amorphous SiO2 surface model (OH coverage = 4.1 nm⁻²), band of the O-H stretch of hydrogen-bonded OH bonded to Si (the 2nd highest in wavenumber of 3 such; one mode per cell) at the reacting site after the step O-H* + SiMe3(NC4H8) → O-SiMe2(NC4H8)* + CH4, computational cell 1.5 nm² in area by r2SCAN+rVV10 (remark: not checked against measurements; one small patch, and a learned potential made the glass; the product may have lower forms) => IR band intensity per simulation cell (electric field along the surface normal) 0.3 km/mol
β-Si3N4(0001) with 6.0 NH2/nm² and 6.0 NH/nm², band of the wag of NH2 bonded to Mo (mixed with the torsion of NH2 bonded to Mo; one mode per cell) at the reacting site after the step N-MoF5* + NH3 → N-MoF4(NH2)* + HF (earlier: MoF6 binds at N-H and loses F as HF; one surface proton had also moved), computational cell 1.5 nm² in area by r2SCAN+rVV10 (remark: not checked against measurements; the product may have lower forms) => IR band intensity per simulation cell (electric field along the surface normal) 0.2 km/mol
clean (0001) surface of ruthenium, band of the antisymmetric deformation of CH3 bonded to three Ru (2 modes per cell) at the reacting site after the step InMe3 → InMe2* + Me*, computational cell 1.0 nm² in area by rev-vdW-DF2 (remark: not checked against measurements; the product may have lower forms) => IR band intensity per simulation cell (electric field along the surface normal) 0.0 km/mol
amorphous InGaZnO4 surface model (OH coverage = 6.9 nm⁻²), band of the Zr-O stretch of OH bonded to In and Zr (one mode per cell) at the reacting site before the step O-ZrCl3* + H2O → O-ZrCl2(OH)* + HCl (earlier: ZrCl4 binds at O-H and loses Cl as HCl), computational cell 1.2 nm² in area by rev-vdW-DF2 (remark: not checked against measurements; one small patch, and a learned potential made the glass; other bonds also changed, which the equation doesn't show; less sure, as it couples to atoms that were held) => IR band intensity per simulation cell (electric field along the surface normal) 4.5 km/mol
AlN(10-10), with one OH on each top Al and one H on each top N, band of the O-H stretch of weakly hydrogen-bonded OH bonded to Al (one mode per cell) at the reacting site after the step O-H* + SiMe3(NMe2) → O-SiMe3* + HNMe2, 0.9 nm² cell by DFT (PBEsol) (remark: not checked against measurements; the product may have lower forms) => IR band intensity per simulation cell (electric field along the surface normal) 74 km/mol
hydroxylated α-Al2O3(0001), with 15.3 bridging OH per nm², band of the bend of OH bonded to two Al (the highest in wavenumber of 3 such; 5 modes per cell) at the reacting site before the step Ru(dmbd)(CO)3 → Ru(dmbd)(CO)2* + CO (dmbd = 2,3-dimethylbutadiene), 1.4 nm² cell by rev-vdW-DF2 (remark: not checked against measurements) => IR band intensity per simulation cell (electric field along the surface normal) 31 km/mol
bare Ir(111), band of the rock of CH3 bonded to N (the highest in wavenumber of 3 such; one mode per cell) at the reacting site before the step NMe2* + H* → HNMe2 (earlier: HNMe2 dissociates at a bond to H), 1.0 nm² cell by rev-vdW-DF2 (remark: not checked against measurements) => IR band intensity per simulation cell (electric field along the surface normal) 1.2 km/mol
clean, 2×1-reconstructed (001) face of silicon, band of the bend of SiH bonded to C and two Si (mixed with the antisymmetric Si-C stretch of C bonded to four Si; skeletal bend at C bonded to four Si; the lower in wavenumber of 2 such; one mode per cell) at the reacting site after the step SiH2Cl2(g) → SiHCl2* + H* (at the two atoms of one dimer (bare Si and bare C)), computational cell 2.4 nm² in area by rev-vdW-DF2 (remark: not checked against measurements; the product may have lower forms; less sure, as it couples to atoms that were held) => IR band intensity per simulation cell (electric field along the surface normal) 0.0 km/mol